Calculated properties

compound  symmetry  system  functional  result
AlNF  C2/m, no. 12  in the unit cell of InNF  DFT-LDA  hole mass (harmonic mean over directions) 0.512 m_e
Ni2Ru2Al5Si3  Fmm2  -  r2SCAN meta-GGA  formation energy -0.45 eV/atom
Pd8TeSe  C2, no. 5  (001) plane strained biaxially by -1%  HSE03  density of states within about 0.2 eV of the Fermi level 0.521 states/eV per atom
AlBN2  Aem2, no. 39  -  r2SCAN+rVV10  hole mass (harmonic mean over directions) 0.989 m_e